Calculated properties

| Compound | Functional | d_max(Co-N) within the adsorbate [Å] | d_max(C-N) within the adsorbate [Å] |
|---|---|---|---|
| Co(CH3CH(CH3)NCHCHNC(CH3)CH3) adsorbed on Al/Co-terminated CoAl(110) | rev-vdW-DF2 | 1.94 | 1.49 |